Formula  Case  Functional  Remark  Result
amorphous 3:1:1 indium-gallium-zinc oxide  In atom (bonded to 6 O; 3.94 Å from the defect) at interstitial H (charge -1; as a hydroxyl; nearest metals Ga at 2.4 Å, Ga at 2.4 Å, In at 3.0 Å, In at 3.0 Å and Zn at 3.3 Å)  r2SCAN  such values missed their lab check, which had only other elements; a learned potential made the glass; metals trap two of the electrons, and in HSE06 such forms are almost never as stable as charge +1; includes a lasting rearrangement of the glass  quadrupole coupling C_Q of ¹¹⁵In 200 MHz; field-gradient asymmetry η 0.85
amorphous InZnO_x (In/Zn = 5/1)  In atom (with a share of the trapped electrons; neighbours O at 2.11, 2.14, 2.19 and 2.27 Å; nearest metal In at 2.87 Å; 4.05 Å from the defect) at interstitial H (charge -1; as a hydroxyl; nearest metals Zn at 2.5 Å, Zn at 2.6 Å, In at 2.7 Å, In at 2.7 Å and In at 2.8 Å)  LAK on r2SCAN geometries  such values missed their lab check, which had only other elements; a learned potential made the glass; it may ionize in a larger cell; metals trap two of the electrons, and in HSE06 such forms are almost never as stable as charge +1  quadrupole coupling C_Q of ¹¹⁵In 203 MHz; field-gradient asymmetry η 0.44
amorphous InGaO_x (In/Ga = 2/1)  In atom (bonded to 5 O at 2.08 to 2.18 Å), defect-free, melt-quenched sample 3  r2SCAN with semicore states  such values missed their lab check, which had only other elements; a learned potential made the glass  quadrupole coupling C_Q of ¹¹⁵In 240 MHz
amorphous InZnO_x (In/Zn = 1/3)  In atom (with a share of the trapped electrons; neighbours O at 2.19, 2.24, 2.24 and 2.34 Å; nearest metal Zn at 2.78 Å; 2.46 Å from the defect) at interstitial H (charge -1; as a hydroxyl; nearest metals In at 2.5 Å, Zn at 2.5 Å, Zn at 2.6 Å, Zn at 2.6 Å and Zn at 2.7 Å)  LAK on r2SCAN geometries  such values missed their lab check, which had only other elements; a learned potential made the glass; it may ionize in a larger cell; metals trap two of the electrons, and in HSE06 such forms are almost never as stable as charge +1; includes a lasting rearrangement of the glass  quadrupole coupling C_Q of ¹¹⁵In -184 MHz; field-gradient asymmetry η 0.73
amorphous In-Ga-Zn oxide (In:Ga:Zn = 1:3:2)  In atom (bonded to 4 O; to 5 O without the defect; 2.34 Å from the defect) at an O vacancy (charge 0; the missing O was bonded to 2 In, 1 Ga and 1 Zn; nearest metals In at 1.8 Å, Zn at 1.9 Å, In at 2.3 Å, Zn at 3.2 Å and Ga at 3.2 Å)  r2SCAN  such values missed their lab check, which had only other elements; a learned potential made the glass; includes a lasting rearrangement of the glass; the sign means little, as η is near 1  quadrupole coupling C_Q of ¹¹⁵In 231 MHz; field-gradient asymmetry η 0.94
amorphous InGaO_x (In/Ga = 1/2)  In atom (bonded to 5 O at 2.10 to 2.18 Å), defect-free, melt-quenched sample 4  LAK on r2SCAN geometries  such values missed their lab check, which had only other elements; a learned potential made the glass  quadrupole coupling C_Q of ¹¹⁵In 240 MHz
amorphous In-Ga oxide (In:Ga = 3:1)  In atom (bonded to 5 O; 3.84 Å from the defect) at an O vacancy holding one H (charge +1; as H on metal; the missing O was bonded to 3 In and 1 Ga; nearest metals In at 2.0 Å, In at 2.4 Å, Ga at 2.5 Å, In at 2.6 Å and In at 2.8 Å)  HSE06 on r2SCAN geometries  such values missed their lab check, which had only other elements; a learned potential made the glass; includes a lasting rearrangement of the glass  quadrupole coupling C_Q of ¹¹⁵In -220 MHz
amorphous 3:2:1 indium-gallium-zinc oxide  In atom (with a share of the trapped electrons; neighbours O at 2.10, 2.16 and 2.22 Å; nearest metal In at 2.90 Å; 1.87 Å from the defect) at an O vacancy (charge 0; the missing O was bonded to 3 In; nearest metals In at 1.9 Å, In at 1.9 Å, In at 2.5 Å, In at 3.0 Å and Ga at 3.4 Å)  LAK on r2SCAN geometries  such values missed their lab check, which had only other elements; a learned potential made the glass  quadrupole coupling C_Q of ¹¹⁵In 319 MHz; field-gradient asymmetry η 0.44
glassy In₂O₃  In atom (bonded to 5 O at 2.06 to 2.26 Å), defect-free, melt-quenched sample 5  r2SCAN with semicore states  such values missed their lab check, which had only other elements; a learned potential made the glass  quadrupole coupling C_Q of ¹¹⁵In 141 MHz
amorphous 2:1:3 indium-gallium-zinc oxide  In atom (bonded to 6 O at 2.11 to 2.53 Å), defect-free, melt-quenched sample 6  r2SCAN with semicore states  such values missed their lab check, which had only other elements; a learned potential made the glass  quadrupole coupling C_Q of ¹¹⁵In 162 MHz
amorphous 10:1:1 indium-gallium-zinc oxide  In atom (bonded to 6 O; 3.83 Å from the defect) at an O vacancy holding one H (charge +1; as H on metal; the missing O was bonded to 1 In, 1 Ga and 1 Zn; nearest metals Ga at 1.8 Å, Zn at 2.0 Å, In at 2.2 Å, In at 3.3 Å and In at 3.7 Å)  r2SCAN  such values missed their lab check, which had only other elements; a learned potential made the glass; the structure isn't a minimum in HSE06  quadrupole coupling C_Q of ¹¹⁵In -323 MHz; field-gradient asymmetry η 0.83
amorphous InGaO_x (In/Ga = 1/1)  In atom (bonded to 6 O at 2.09 to 2.33 Å), defect-free, melt-quenched sample 5  LAK on r2SCAN geometries  such values missed their lab check, which had only other elements; a learned potential made the glass  quadrupole coupling C_Q of ¹¹⁵In 176 MHz